Formula & Space group & System & Theory & Remark & Result \\
\hline
ScVTa2O8 & P2 & -3% biaxial strain in the (001) plane & HSE & - & calculated electronic band gap 2.77 eV \\
Zr$_4$AgIn$_3$ & P4/mmm, tetragonal & - & rVV10 & - & density of states within about 0.2 eV of the Fermi energy 0.696 states/eV per atom \\
Cs$_2$NiRhS$_4$ & P2/c, monoclinic & -2% strain applied along the [010] axis & r²SCAN & - & cell parameter a 7.759 Å; b lattice parameter 7.297 Å; c lattice constant 6.435 Å; D$_{calc}$ 5.237 g/cm³; average distance from each atom to its closest neighbor 2.627 Å; smallest first-neighbour distance of cesium 3.325 Å \\
Co$_2$Pt$_7$ & Fmmm, orthorhombic & - & PBEsol+SOC & - & density of states within about 0.2 eV of the Fermi energy 1.106 states/eV per atom; largest atomic spin magnetic moment 1.967 μ_B; maximum absolute site-resolved orbital moment m$_{orb}$ 0.067 μ_B \\
TlSe-type InGaSe$_2$ & - & uniaxially strained by +2.4% along [110], zero transverse strain & HISS & - & calculated electronic band gap 0.42 eV \\
Au$_7$Pb & Fm-3m, cubic & - & LDA & - & incompressibility 158 GPa \\
wurtz-kesterite Cu$_2$ZnSiS$_4$ & - & uniaxially strained by -1.5% along [100], zero transverse strain & HSE & - & average distance from each atom to its closest neighbor 2.195 Å; smallest first-neighbour distance of copper 2.290 Å; d$_{max}$ from Cu to its first coordination shell 2.361 Å \\
Fe$_2$S$_3$N & C2/m, monoclinic & C2/m ordered phase, 50% dissimilar pairs & HSE12s & - & density of states within about 0.4 eV of the Fermi energy 0.062 states/eV per atom \\
Pd$_2$CuIn$_2$ & I4/mmm, tetragonal & - & GGA-PBEsol & doubtful & density of states within about 0.2 eV of the Fermi energy 0.311 states/eV per atom \\
HgCd$_2$S$_2$Se & I4mm, tetragonal & - & MACE-MPA-0 (machine-learned potential) & - & incompressibility 64 GPa \\
Fr8ZrSnTe8 & Amm2 & - & r²SCAN & - & electron effective mass m* 0.77 m₀ \\
Ta2MoSi2C5 & P3m1 & P3m1 order with 36% unlike pairs & HSE & - & density of states within about 0.4 eV of the Fermi energy 0.304 states/eV per atom \\
CaZn & Pm-3m, cubic & - & SevenNet-l3i5 (machine-learned potential) & - & E$_{form}$ -0.24 eV atom⁻¹ \\
B3 BeSe & - & - & r²SCAN & - & mean atomic volume 17.2 Å3/atom \\
NbW$_7$ & P4/mmm, tetragonal & P = 16 GPa & r2SCAN+SOC & - & mean atomic volume 15.4 Å3/atom \\
Zr$_2$PtNiSi$_2$ & R3m, rhombohedral & - & GGA-PBEsol & - & Voigt–Reuss–Hill shear modulus 75.36 GPa; aggregate Young's modulus Y (VRH) 195.8 GPa; second-order elastic constant C$_{11}$ 260.8 GPa; second-order elastic constant C$_{12}$ 115.4 GPa; second-order elastic constant C$_{13}$ 108.5 GPa \\